DFT results

r2SCAN+SOC predicts that C$_{6}$Ca (R$\bar{3}$m) has an energy of formation of -0.16 eV per atom.